First-principles data

At the r²SCAN+rVV10 level, RuO4 adsorbed on amorphous Si3N4 with 4.3 NH2 and 4.3 NH per nm² (coverage 0.86 per nm², intact) (remark: a lower magnetic state wasn't used; one small patch, and a learned potential made the glass; the surface is metastable, as it has a lower form; a bond of the surface opens) shows a shortest Ru(adsorbate)-N(surface) bond length of 2.36 Å, a shortest O(adsorbate)-Si(surface) bond length of 1.66 Å, a shortest O(adsorbate)-N(surface) bond length of 1.42 Å, a minimum H-bond length, surface N-H···O (H···acceptor distance) of 1.97 Å and a largest-magnitude change in Ru-O bond length on adsorption (signed) of 0.273 Å.